DFT results

- AlGa5P6 (C222), +1.2% equibiaxial strain in (001): PBEsol ε_s 12.5
- Li2SnF6 (P-31m): PBEsol ε_s 7.0
- ScPb2NbO6 (Amm2), -2% biaxial strain in the (001) plane: PBEsol ε_s 40.5
- berlinite (aluminium orthophosphate), with the lattice vectors of GaPO4: PBEsol ε_s 4.7; vs experiment: unstrained AlPO4 (berlinite, P3121): static permittivity = 4.73 (single crystal, in the basal plane, unclamped)